tetragonal Nb5Ga2As (space group I4/mcm, no. 140)
functional: r2SCAN meta-GGA
4d-projected local density of states at the Fermi level per eV per niobium atom: 0.36
4s-projected local density of states at the Fermi level per eV per gallium atom: 0.003
4p-projected local density of states at the Fermi level per eV per gallium atom: 0.054
4s-projected local density of states at the Fermi level per eV per arsenic atom: 0.006
4p-projected local density of states at the Fermi level per eV per arsenic atom: 0.033

orthorhombic La3Co3Cu (space group Cmcm, no. 63)
functional: r2SCAN meta-GGA
5d-projected local density of states at the Fermi level per eV per lanthanum atom: 0.57
4f-projected local density of states at the Fermi level per eV per lanthanum atom: 0.067
3d-projected local density of states at the Fermi level per eV per cobalt atom: 0.47
3d-projected local density of states at the Fermi level per eV per copper atom: 0.080

tetragonal Ba4PtAg (space group P4/mmm, no. 123)
functional: r2SCAN meta-GGA
5d-projected local density of states at the Fermi level per eV per barium atom: 0.82
5d-projected local density of states at the Fermi level per eV per platinum atom: 0.054
4d-projected local density of states at the Fermi level per eV per silver atom: 0.026

monoclinic Sr2PdZn2 (space group C2/m, no. 12)
functional: r2SCAN meta-GGA
4d-projected local density of states at the Fermi level per eV per strontium atom: 0.74
4d-projected local density of states at the Fermi level per eV per palladium atom: 0.13
3d-projected local density of states at the Fermi level per eV per zinc atom: 0.006

monoclinic Sr5Pd2Bi5 (space group C2/m, no. 12)
functional: r2SCAN+rVV10
4d-projected local density of states at the Fermi level per eV per strontium atom: 0.14
4d-projected local density of states at the Fermi level per eV per palladium atom: 0.31
6s-projected local density of states at the Fermi level per eV per bismuth atom: 0.010
6p-projected local density of states at the Fermi level per eV per bismuth atom: 0.30

tetragonal Mg5Au3 (space group I4/mcm, no. 140)
functional: r2SCAN meta-GGA
5d-projected local density of states at the Fermi level per eV per gold atom: 0.034

CoNi4Cu (space group P4/mmm)
functional: r2SCAN meta-GGA
3d-projected local density of states at the Fermi level per eV per cobalt atom: 0.93
3d-projected local density of states at the Fermi level per eV per nickel atom: 1.31
3d-projected local density of states at the Fermi level per eV per copper atom: 0.30

Ti2NiZn3 (space group P6/mmm)
functional: r2SCAN meta-GGA
3d-projected local density of states at the Fermi level per eV per titanium atom: 1.04
3d-projected local density of states at the Fermi level per eV per nickel atom: 0.53
3d-projected local density of states at the Fermi level per eV per zinc atom: 0.015